{"formula": "thermal ALD of TiN on N/Ti-terminated TiN(100) from Ti(N(CH3)2)3Cp, then N2H4", "case": "doses: 10 Pa for 2 s then 100 Pa for 10 s, with 5 s purges", "xc": "a mean-field microkinetic model on r2SCAN+rVV10//rev-vdW-DF2 (worse than guessing on published processes)", "remark": "this model missed its lab check; the model lacks some of a nitride's states, so a lack of growth may be false; growth from the precursor alone may be false; the model has no sink for the precursor's carbon, so any that stays limits growth; self-limited growth", "net areal density of N atoms added per cycle at 400 °C [atoms/nm²]": 1.0, "net areal density of Ti atoms added per cycle at 400 °C [atoms/nm²]": 1.0}